First-principles data

A neutral Sb atom on N's site in H-passivated GaN(0001̄) (H on three top atoms in four, 1.05 nm² cell) was studied in r2SCAN+rVV10 (remark: includes a rearrangement of the surface), where its Bader charge of the Sb atom (in the top atomic layer (a covered site)) equals -0.13 e, its Bader charge of the Sb atom (in the top atomic layer (a threefold site)) equals -0.60 e, its Bader charge of the Sb atom in the third atomic layer equals -0.75 e and its Bader charge of the Sb atom in the fifth atomic layer equals -0.70 e.

The reaction Sb (adatom) + As (top layer) → Sb (top layer) + As (adatom) (incorporation of an adatom) on bare GaAs(110) (1.35 nm² cell) was studied in r2SCAN+rVV10, where its top-layer Sb Bader charge equals -0.23 e.